formula  case  method  band-gap energy calculated with the Perdew–Burke–Ernzerhof functional [eV]  measured
cubic perovskite NaNbO₃  compare: structure  DFT-PBE  1.65  optical gap = 3.29 eV (cubic, powder, polymerised gel synthesis, UV-visible absorption)